Calculated properties

Pd on Si's site in 4H-SiC (P63mc) (on the hexagonal site of Si, net spin 2 μB at charge 0 and 3 μB at charge -1) was studied in r2SCAN meta-GGA, where its generalized coordinate change ΔQ, charge states 0/-1 equals 0.61 amu^½ Å and its maximum atomic displacement between charge states 0 and -1 equals 0.07 Å.

The complex formed by substitutional antimony and interstitial chlorine in diamond cubic Si (total spin moment of 1 μB in the +1 charge state and 0 μB in the 0 charge state, with a metastable structure in the +1 charge state) was studied in HISS (remark: it has rearranged away from the named sites; one charge is never the lowest (negative U); the pair isn't bound at some charges), where its generalized coordinate change ΔQ, charge states +1/0 equals 6.97 amu^½ Å and its maximum atomic displacement between charge states +1 and 0 equals 1.03 Å.

Within r2SCAN meta-GGA, substitutional copper on the hafnium site in m-HfO2 (total spin moment of 2 μB in the -1 charge state and 1 μB in the -2 charge state, with a metastable structure in the -2 charge state) (remark: the spin is unsure) is found to have a generalized coordinate change ΔQ, charge states -1/-2 of 1.93 amu^½ Å and a maximum atomic displacement between charge states -1 and -2 of 0.14 Å.

Within r2SCAN meta-GGA, substitutional chromium on the silicon site in beta-N4Si3 (μ_tot(q = +1) = 1 μB, μ_tot(q = 0) = 2 μB) is found to have a generalized coordinate change ΔQ, charge states +1/0 of 0.79 amu^½ Å and a maximum atomic displacement between charge states +1 and 0 of 0.07 Å.

Within r2SCAN meta-GGA, substitutional nitrogen on the oxygen site in GaInO4Zn (P2/m) (cation-ordered model, O sublattice site surrounded by 2 Ga + 2 Zn at 1.99 Å on average, spin moment 1 μB at charge +2 and 2 μB at charge +1, higher-energy local minimum at charge +1) (remark: one charge is never the lowest (negative U); a lower electronic state was found; one charge would lose its carrier to a band) is found to have a generalized coordinate change ΔQ, charge states +2/+1 of 3.30 amu^½ Å and a maximum atomic displacement between charge states +2 and +1 of 0.21 Å.

Substitutional sodium on the gallium site in wurtzite GaN (P63mc) (μ_tot(q = +1) = 3 μB, μ_tot(q = 0) = 2 μB) was studied in HISS (remark: the spin is unsure), where its generalized coordinate change ΔQ, charge states +1/0 equals 1.91 amu^½ Å and its maximum atomic displacement between charge states +1 and 0 equals 0.13 Å.

Substitutional arsenic on the oxygen site in alpha-quartz O2Si (total spin moment of 1 μB in the +2 charge state and 0 μB in the +1 charge state, with a metastable structure in the +2 charge state) was studied in HISS (remark: the spin is unsure; a lower state was found), where its generalized coordinate change ΔQ, charge states +2/+1 equals 8.30 amu^½ Å and its maximum atomic displacement between charge states +2 and +1 equals 0.61 Å.

A vacancy on the silicon sublattice in zincblende GeSi (alloy with ordered site occupancy, spin-only moment 1 μ_B at charge state +1, 0 μ_B at charge state 0) was studied in HISS (remark: the spin is unsure), where its generalized coordinate change ΔQ, charge states +1/0 equals 6.80 amu^½ Å and its maximum atomic displacement between charge states +1 and 0 equals 0.40 Å.

Within HISS, interstitial nitrogen in beta-Ga2O3 (total spin moment of 0 μB in the +3 charge state and 1 μB in the +2 charge state, with a metastable structure in the +3 charge state) (remark: the same atoms are lower as another defect) is found to have a generalized coordinate change ΔQ, charge states +3/+2 of 2.90 amu^½ Å and a maximum atomic displacement between charge states +3 and +2 of 0.18 Å.

Interstitial cobalt in alpha-Al2O3 (μ_tot(q = +1) = 2 μB, μ_tot(q = 0) = 1 μB) was studied in HISS (remark: one charge is never the lowest (negative U)), where its generalized coordinate change ΔQ, charge states +1/0 equals 4.72 amu^½ Å and its maximum atomic displacement between charge states +1 and 0 equals 0.51 Å.